Simulation summary

Compound  Space group  Case  Method  Remark  Result
4H-SiC (0001) bearing a single OH on each uppermost Si atom  -  ordered monolayer of the silanetriol C6H3F5O3Si (O-H* + R-Si(OH)3 → O-Si(OH)2R* + H2O, R = pentafluorophenyl), 4.07 molecules per square nanometre, with 2 in the computational cell  r²SCAN+rVV10 on rev-vdW-DF2 geometries  not checked against measurements; on the hexagonally stacked one of this polytype's two terraces; the silanes aren't cross-linked  monolayer formation energy per molecule from the uncoated substrate and the vapor (negative values favorable) -0.07 eV
amorphous Ga-Zn oxide (Ga:Zn = 1:2)  -  O atom (of a hydroxyl; neighbours Ga at 1.88 Å (which has 4 O), Zn at 1.96 Å (4 O); H at 0.993 Å; 0.99 Å from the defect) at interstitial H (charge +1; as a hydroxyl; nearest metals Zn at 2.4 Å, Ga at 2.4 Å, Zn at 2.5 Å, Zn at 2.7 Å and Ga at 2.9 Å)  LAK ΔSCF on r²SCAN geometries  a learned potential made the glass; without the cell's charged background, about 0.2 eV higher per unit of positive charge  oxygen 1s core-level binding energy minus its mean value in the film without defects 1.09 eV
antiferrodistortive strontium titanate  -  cobalt atom occupying a titanium lattice site, charge +1, spin 1, about C1 symmetry, nucleus: Co with 6 O at 1.75 to 1.99 Å, part of the defect and with the most spin  HSE06  a lower, rearranged state exists; some of the distortion may be the host's own  spin density integrated over the atom's Voronoi cell 1.786 electrons; integrated s spin density inside the atomic PAW sphere 0.009 electrons; p contribution to the site's PAW-sphere spin magnetisation 0.011 electrons; d-orbital spin population in the atom's PAW sphere 1.732 electrons
amorphous Ga-Zn mixed oxide with a molar Ga-to-Zn ratio of 1:1  -  Zn atom (bonded to 4 O; 3.41 Å from the defect) at an O vacancy holding two H (charge +2; as one H on metal and a hydroxyl; the missing O was bonded to 2 Ga and 1 Zn; nearest metals Ga at 1.7 Å, Ga at 1.9 Å, Zn at 2.3 Å, Zn at 2.7 Å and Ga at 3.4 Å)  r²SCAN  such values missed their lab check; a learned potential made the glass  ⁶⁷Zn quadrupole coupling constant (C_Q) -29.4 MHz; quadrupole asymmetry parameter η 0.83
an N vacancy near the interface of pseudomorphic Al0.5Ga0.5N on GaN(0001)  -  6.1 Å into the Al0.5Ga0.5N from interface 1, the Ga face, (0001), of GaN against Al0.5Ga0.5N, at a site bonded to 2 Al + 2 Ga  HSE06  one site in one model  net magnetic moment (spin only) in charge state +3 0.00 μB; shortest distance between Ga atoms on opposite sides of the vacancy, charge state +3 3.97 Å
the reaction Al(C2H5)(CH3O)* → Al(CH3O)* + C2H5* on Al-terminated D023-ZrAl3(110)  -  -  rev-vdW-DF2  -  Al–C distance in the transition state, breaking bond 2.52 Å; TS imaginary mode frequency with a frozen slab (absolute value) 67 cm^-1; net Bader charge of the adsorbate at the transition state -1.12 e; zero-point energy correction to the forward activation energy -0.04 eV
α-quartz silica  P3221  germanium-tin pair (Ge_Si–Sn_Si), charge -1, spin 1/2, about C1 symmetry, nucleus: O with 1 Si at 1.61 Å and 1 Ge at 1.75 Å, 3.33 Å from the atom with the most spin  r²SCAN on HSE06 geometries  a lower, rearranged state exists; in a test radical the isotropic part was over 25% off the all-electron value  isotropic hyperfine parameter a for ¹⁷O -39.7 MHz; A_dip(¹⁷O) (A∥ = A_iso + 2A_dip) -2.16 MHz
m-zirconia  -  indium atom occupying a zirconium lattice site, charge state -1  HSE06  -  k_stretch(In–O) for the 4th nearest O 2.9 eV/Å²; k_stretch(In–O) for the 6th nearest O 0.8 eV/Å²
gallium nitride (GaN)  -  niobium atom occupying a gallium lattice site, charge 0, spin 1, about C3v symmetry, nucleus: Nb with 4 N at 2.06 to 2.16 Å, part of the defect and with the most spin  DD-PBE0 on HSE06 geometries  -  spin density integrated over the atom's Voronoi cell 1.488 electrons
P solute atom at a CSL interface of Mo(110) and Ti(0001)  -  lowest-energy interstitial site, 1 solute atom per 1.05 nm², 15:14 surface-cell match, 0.4° rotation, Ti strains of 1.4% and -0.6%  r²SCAN  not checked against measurements; an idealized interface, with no sites tried inside the Ti; the partner has distorted  energy of the segregated solute minus that of the solute on a substitutional site in bulk Mo -2.78 eV
quartz-type germanium dioxide  -  fluorine-silicon pair (F_O–Si_Ge), charge 0, spin 1/2, about C1 symmetry, nucleus: F with 1 Si at 1.60 Å, part of the defect, 2.54 Å from the atom with the most spin  r²SCAN on HSE06 geometries  this charge is never the stable one; in a test radical the isotropic part was over 25% off the all-electron value  Fermi contact hyperfine constant for ¹⁹F 666 MHz; anisotropic ¹⁹F hyperfine constant b (A∥ = a + 2b) 90.9 MHz
Rh(CH2CHCHCH2) adsorbed on the Rh(100) surface  -  -  rev-vdW-DF2  this method missed its lab check  formation energy referenced to solid Rh and gas-phase CH4 and H2 3.01 eV